* ZnO (space group P63mc), inversion domain boundary of the type IDB* on (10-10), under 3% compressive strain along the plane's normal, counting the work against that constant stress: r2SCAN (remark: not checked against measurements) planar fault energy 207 mJ/m²
* AlN (space group P63mc), inclusion of four cubically stacked layers on (0001), both faces together: r2SCAN (remark: not checked against measurements) planar fault energy 423 mJ/m², unrelaxed fault energy 453 mJ/m²
* GaSb (space group F-43m), shifted antiphase boundary on (110), after sliding sideways from the ideal structure: PBEsol on r²SCAN geometries (remark: not checked against measurements) planar fault energy 511 mJ/m²
* InAs (space group P63mc), T2 (I3) stacking fault on (0001): PBEsol on r²SCAN geometries (remark: not checked against measurements) planar fault energy -32.4 mJ/m²
* ZnSe (space group F-43m), embedded four-layer slab with hexagonal stacking on (111), for the two interfaces together: r2SCAN (remark: not checked against measurements) planar fault energy 38.4 mJ/m², unrelaxed fault energy 39.4 mJ/m²